Calculated properties

zinc-blende ZnSe, niobium replacing zinc by HSE06 hybrid DFT → distance from the Nb atom to its nearest neighbour, Se (charge +3) 2.40 Å, displacement of the Nb atom from the lattice site (charge +3) 0.07 Å, distance from the Nb atom to its nearest neighbour, Se (charge +1) 2.54 Å, displacement of the Nb atom from the lattice site (charge +1) 0.06 Å